* YPt (Cmcm): HSE06 N(E) within ~0.2 eV of EF 0.559 states/eV per atom, average Fermi velocity 5.667 10⁵ m/s
* IrAgCuGa (F-43m), cell parameters taken from IrPdCuGa: MS0 N(E) within ~0.2 eV of EF 0.346 states/eV per atom, average Fermi velocity 7.703 10⁵ m/s
* Ge3C (P-4m2): r2SCAN+SOC N(E) within ~0.2 eV of EF 0.057 states/eV per atom
* In2H2IBr3 (P3m1): MS2 N(E) within ~0.2 eV of EF 0.166 states/eV per atom
* CaSc2Pt3 (P4/mmm): vdW-DF N(E) within ~0.2 eV of EF 0.568 states/eV per atom
* VPtS3Te (P3m1): PBEsol+SOC N(E) within ~0.2 eV of EF 0.437 states/eV per atom, highest spin moment of any atom 1.181 μB, largest single-atom μ_orb (magnitude) 0.020 μB
* Mo2O2IBr3 (P1): LDA (remark: doubtful: this method may have relaxed the cell to another structure than the given one) N(E) within ~0.2 eV of EF 0.356 states/eV per atom, highest spin moment of any atom 0.000 μB
* TaW2Nb2 (I4/mmm): PBEsol N(E) within ~0.2 eV of EF 0.816 states/eV per atom, VRH shear modulus G 66.64 GPa, Hill Young's modulus EH 182.8 GPa, C11 368.9 GPa, C12 171.3 GPa, C13 173.7 GPa
* RuPt (Pm-3m): rev-vdW-DF2 N(E) within ~0.2 eV of EF 1.492 states/eV per atom, average Fermi velocity 3.869 10⁵ m/s
* CGe7 (P3m1): MS2 N(E) within ~0.2 eV of EF 0.063 states/eV per atom
* Mo3Ir (Pm-3n), at 2.5 GPa: r2SCAN N(E) within ~0.2 eV of EF 1.027 states/eV per atom
* SnTe (Pnma), biaxial ε∥ = -3%, (100) plane: LDA N(E) within ~0.2 eV of EF 0.090 states/eV per atom, energy difference ΔE with respect to the unstrained lattice 17.73 meV atom⁻¹, average in-plane stress (tensile positive) -3.237 GPa
* Nb4WCr (P4/mmm): BLYP N(E) within ~0.2 eV of EF 1.011 states/eV per atom
* Mo4ZnGaC2 (P-6m2): SOGGA11 N(E) within ~0.2 eV of EF 0.552 states/eV per atom
* BaIr2P2 (I4/mmm): SCAN+rVV10 N(E) within ~0.2 eV of EF 0.480 states/eV per atom
* HfPdCu4 (F-43m): HSE06 N(E) within ~0.2 eV of EF 0.364 states/eV per atom
* LuO3 (Cmcm), biaxial ε∥ = -2%, (001) plane: optB88-vdW N(E) within ~0.2 eV of EF 1.051 states/eV per atom
* MgTiPdIn (F-43m), cell parameters taken from MgScPdIn: LDA N(E) within ~0.2 eV of EF 0.588 states/eV per atom, average Fermi velocity 3.573 10⁵ m/s
* HfZrO (P3m1), under +3.6% shear between [0001] and [1-100]: WC N(E) within ~0.2 eV of EF 0.285 states/eV per atom, average Fermi velocity 5.397 10⁵ m/s
* ZrNiSi4 (R-3m), cell parameters taken from TiNiSi4: HSE06 N(E) within ~0.2 eV of EF 0.187 states/eV per atom
* IrAg2CuAl4 (P3m1): r2SCAN+rVV10+SOC N(E) within ~0.2 eV of EF 0.224 states/eV per atom
* V2Si (I4/mcm): LDA (VWN) N(E) within ~0.2 eV of EF 1.121 states/eV per atom
* GdCuMnGe2 (I-4m2), -2.4% biaxial strain in the (100) plane: r2SCAN N(E) within ~0.2 eV of EF 0.398 states/eV per atom, near-EF spin polarization -37.06 %, highest spin moment of any atom 7.187 μB, energy difference ΔE with respect to the unstrained lattice 13.62 meV atom⁻¹, average in-plane stress (tensile positive) -5.335 GPa
* Pd4InGaAl4 (C2/m), -3% uniaxial strain along [001]: HISS N(E) within ~0.2 eV of EF 0.201 states/eV per atom, energy difference ΔE with respect to the unstrained lattice 7.826 meV atom⁻¹, uniaxial stress (tension positive) -5.153 GPa